Computed values

Ti<sub>3</sub>FeAl<sub>3</sub>Si<sub>2</sub> (titanium iron aluminum silicide) in P31m, Ga-for-Si substitution (Ga<sub>Si</sub>), 1 in 6 / r2SCAN meta-GGA / density of states within about 0.4 eV of the Fermi level 0.655 states/eV per atom
HfZrPd<sub>4</sub>In<sub>2</sub> intermetallic in P-6m2, neutral Zr vacancy defect (Vac<sub>Zr</sub>), 32-atom cell / DFT (PBEsol) / density of states within about 0.4 eV of the Fermi level 0.615 states/eV per atom
Pt<sub>5</sub>Ag<sub>6</sub> intermetallic in Cm / rev-vdW-DF2 / density of states within about 0.4 eV of the Fermi level 0.565 states/eV per atom
Hg<sub>2</sub>NbF<sub>6</sub> (mercury niobium fluoride) in P-31m, neutral Hg vacancy defect (Vac<sub>Hg</sub>), 27-atom cell / r2SCAN+SOC / density of states within about 0.4 eV of the Fermi level 0.066 states/eV per atom
NbVFe<sub>2</sub> intermetallic in P4/mmm, Ti-for-vanadium substitution (Ti<sub>V</sub>), 1 in 8 / r2SCAN meta-GGA (remark: doubtful) / density of states within about 0.4 eV of the Fermi level 0.820 states/eV per atom / spin polarisation near the Fermi level 19.37 % / net spin moment of the cell 18.36 μB / largest spin moment on one atom 2.308 μB
V<sub>15</sub>W intermetallic in Cmmm / r2SCAN meta-GGA / density of states within about 0.4 eV of the Fermi level 1.545 states/eV per atom
HfVN<sub>2</sub> (hafnium vanadium nitride) in P4/mmm / DFT (PBEsol) / density of states within about 0.4 eV of the Fermi level 0.763 states/eV per atom / energy of mixing from HfN and VN in the Fm-3m structure 93.16 meV/atom
ScRu<sub>6</sub>P<sub>4</sub> (scandium ruthenium phosphide) in P-6m2 / DFT-LDA / density of states within about 0.4 eV of the Fermi level 0.487 states/eV per atom